DFT results

Compound	Space group	Case	Method	Remark	Result
adsorbed PH₃ on a bare α-Al₂O₃ (0001) surface	-	coverage 0.73 × 10¹⁴ cm⁻², molecular state	rev-vdW-DF2//r2SCAN+rVV10	not checked against measurements	ΔE_ads (negative means binding) -0.87 eV
porous OSG (SiCOH) network of composition Si₂₇C₁₈O₄₅H₅₄ with three Si atoms for every two methyl groups	-	reaction Si-CH3 + H2 → Si-H + CH4 of one molecule with one Si-CH3 bond, one bond chosen as representative, 1.84 Å long, coordination 3 O + 1 C at the attacked Si and 3 H + 1 Si at the leaving C, angles to the bond at that C 111°, 111°, 111°	r2SCAN+rVV10	the glass is a bond-switching model; other bonds change too	ΔZPE‡ relative to the separated gas molecule and glass host 0.14 eV
L12 ScPd3	Pm-3m	-	RPBE + Boltzmann transport with electron-phonon scattering	the same calculation in r2SCAN missed its lab check on Hall coefficients for a constant mean free path	ordinary RH (295 K, B → 0) 0.416 ×10⁻¹⁰ m³/C; phonon-limited Hall mobility μH at 295 K 3.3 cm² V⁻¹ s⁻¹
wurtzite AlN	P63mc	Mg on Al's site next to a vacancy of N, in its lowest form at each charge	DD-r2SCAN	not checked against measurements	trap level Et − Ev (2+/1+) 1.62 eV; pressure dependence of the (+2/+1) level above EV, d(ET − EV)/dP -27 meV/GPa; pressure derivative of the (+2/+1) level depth below the conduction-band minimum 71 meV/GPa
amorphous InGaZnO_x (In/Ga/Zn molar ratio 1/1/2)	-	O atom (of a hydroxyl; neighbours Zn at 1.92 Å (which has 4 O), Zn at 2.01 Å (4 O), In at 2.45 Å (6 O); H at 0.988 Å; 0.99 Å from the defect) at interstitial H (charge +1; as a hydroxyl; nearest metals Zn at 2.3 Å, Zn at 2.5 Å, Ga at 2.5 Å, In at 2.9 Å and Ga at 3.0 Å)	LAK with a full core hole on r2SCAN geometries	such values missed their lab check; a learned potential made the glass	O K-edge XANES onset shift (same atom, with defect minus without) 2.30 eV; O K-edge absorption centroid shift relative to the same atom without the defect 0.81 eV
reaction Pt(PF₃)₄* → Pt(PF₃)₃* + PF₃* on Si-terminated PtSi(011) (axes b < a < c)	-	-	harmonic transition-state theory on RPBE//rev-vdW-DF2	DFT didn't follow the whole path	log10 of the reverse reaction rate per site in s⁻¹ at unit coverages and 300 °C 3.5; log10 of the fraction of gas-phase collisions with the surface that lead to reaction at 300 °C -17.6
a-Ga-Zn-O (cation ratio Ga:Zn = 2:1)	-	Ga atom (bonded to 4 O at 1.83 to 1.85 Å), undefected host, quenched structure no. 1	HSE06 on r2SCAN geometries	such values missed their lab check; a learned potential made the glass	quadrupole interaction constant C_Q of the ⁷¹Ga nucleus -11.2 MHz
Cl adatom on Al/Co-terminated CoAl(110)	-	-	detailed balance with unit sticking on RPBE//rev-vdW-DF2	the same calculation in rev-vdW-DF2 missed its lab check on binding energies	base-10 logarithm of the desorption rate constant in s⁻¹ at 200 °C -19.6; base-10 logarithm of the desorption rate constant in s⁻¹ at 300 °C -13.7; base-10 logarithm of the desorption rate constant in s⁻¹ at 400 °C -9.5